First-principles data

formula, space group, functional, D(E) averaged from about 0.2 eV below to about 0.2 eV above E_F [states/eV per atom], avg. Fermi velocity v_F [10⁵ m/s], directionally averaged bare plasma frequency [eV], intraband plasma energy for polarisation parallel to the basal plane [eV], "bare c-axis plasma frequency ω_p,c [eV]", mean ρ_0 × λ over crystal directions [10⁻¹⁶ Ω m²]
BaCd2Sb, P4mm, AM05, 0.494, 4.485, 3.108, 3.261, 2.777, 27.71